{"compound": "rhombohedral CdPbF6", "space_group": "R-3, No. 148", "method": "r²SCAN", "volume [Å³/atom]": 15.6}
{"compound": "monoclinic Cu2Ga2GeO6", "space_group": "C2/m, No. 12", "system": "at 9 GPa", "method": "PBEsol", "volume [Å³/atom]": 11.0}
{"compound": "monoclinic In2BNP2", "space_group": "Cm, No. 8", "method": "optPBE-vdW", "volume [Å³/atom]": 17.7}
{"compound": "trigonal CSi3", "space_group": "P-3m1, No. 164", "method": "LDA", "volume [Å³/atom]": 14.2}